Calculated properties

With r2SCAN+rVV10 with HSE06 band edges, we obtain for HfNI/MoSSe bilayer (remark: this method failed a lab check: barrier for holes) a valence band offset E_v(MoSSe) − E_v(HfNI) of -0.345 eV.
With r2SCAN+rVV10 with HSE06 band edges, we obtain for SnSb2Te4/HfS2 bilayer (remark: unreliable, as it has next to no gap; this method failed a lab check: barrier for holes) a valence band offset E_v(HfS2) − E_v(SnSb2Te4) of -1.69 eV.
With r2SCAN+rVV10 with HSE06 band edges, we obtain for Mo0.5W0.5Te2/WSTe bilayer (remark: this method failed a lab check: barrier for holes) a valence band offset E_v(WSTe) − E_v(Mo0.5W0.5Te2) of 0.262 eV.
Calculations on YOI on GeSe with r2SCAN+rVV10 with HSE06 band edges (remark: this method failed a lab check: barrier for holes) yield a valence band offset E_v(GeSe) − E_v(YOI) of 1.91 eV.
With r2SCAN+rVV10 with HSE06 band edges, we obtain for Mo0.5W0.5Se2/HfSSe bilayer (remark: this method failed a lab check: barrier for holes) a valence band offset E_v(HfSSe) − E_v(Mo0.5W0.5Se2) of -0.732 eV.
With r2SCAN+rVV10 with HSE06 band edges, we obtain for WS2 on MoS2 (remark: this method failed a lab check: barrier for holes) a valence band offset E_v(MoS2) − E_v(WS2) of -0.388 eV.
Calculations on CdBr2/GaS bilayer with r2SCAN+rVV10 with HSE06 band edges (remark: this method failed a lab check: barrier for holes) yield a valence band offset E_v(GaS) − E_v(CdBr2) of 1.09 eV.
Calculations on PtTeSe/ZrNBr bilayer with r2SCAN+rVV10 with HSE06 band edges (remark: this method failed a lab check: barrier for holes) yield a valence band offset E_v(ZrNBr) − E_v(PtTeSe) of -1.38 eV.
Calculations on PtSSe/SnSb2Te4 bilayer with r2SCAN+rVV10 with HSE06 band edges (remark: this method failed a lab check: barrier for holes) yield a valence band offset E_v(SnSb2Te4) − E_v(PtSSe) of 0.880 eV.
Calculations on WSi2N4/phosphorene bilayer with r2SCAN+rVV10 with HSE06 band edges (remark: this method failed a lab check: barrier for holes) yield a valence band offset E_v(phosphorene) − E_v(WSi2N4) of 0.325 eV.
Calculations on MoSe2/PtSeS bilayer with r2SCAN+rVV10 with HSE06 band edges (remark: this method failed a lab check: barrier for holes) yield a valence band offset E_v(PtSeS) − E_v(MoSe2) of -0.981 eV.
Calculations on HfS2/MgAl2S4 bilayer with r2SCAN+rVV10 with HSE06 band edges (remark: this method failed a lab check: barrier for holes) yield a valence band offset E_v(MgAl2S4) − E_v(HfS2) of 0.939 eV.
With r2SCAN+rVV10 with HSE06 band edges, we obtain for ZrSeS on MoTeS (remark: this method failed a lab check: barrier for holes) a valence band offset E_v(MoTeS) − E_v(ZrSeS) of 0.00215 eV.
Calculations on Bi2Te2S on In2Se3-down with r2SCAN+rVV10 with HSE06 band edges (remark: this method failed a lab check: barrier for holes) yield a valence band offset E_v(In2Se3-down) − E_v(Bi2Te2S) of 0.196 eV.
Calculations on InOCl/Sb2Te3 bilayer with r2SCAN+rVV10 with HSE06 band edges (remark: this method failed a lab check: barrier for holes) yield a valence band offset E_v(Sb2Te3) − E_v(InOCl) of 3.47 eV.
Calculations on MoTeSe/GaSe bilayer with r2SCAN+rVV10 with HSE06 band edges (remark: this method failed a lab check: barrier for holes) yield a valence band offset E_v(GaSe) − E_v(MoTeSe) of -0.567 eV.